DFT results

Formula  System  Theory  Remark  ¹⁷O quadrupolar coupling constant C_Q [MHz]  Electric field gradient asymmetry parameter
amorphous In-Ga mixed oxide with a molar In-to-Ga ratio of 3:1  O atom (bonded to 3 In; 3.38 Å from the defect) at an O vacancy (charge 0; the missing O was bonded to 3 In and 1 Ga; nearest metals In at 1.8 Å, In at 2.0 Å, Ga at 2.1 Å, In at 2.7 Å and Ga at 3.7 Å)  DFT (r2SCAN)  such values missed their lab check; a learned potential made the glass; it may ionize in a larger cell  4.49  0.43
amorphous InGaZnO_x (In/Ga/Zn molar ratio 2/3/1)  O atom (bonded to 2 In and 1 Ga at 1.87 to 2.15 Å), sample 6, generated by quenching, no defect introduced  DFT (r2SCAN)  such values missed their lab check; a learned potential made the glass  6.91  0.33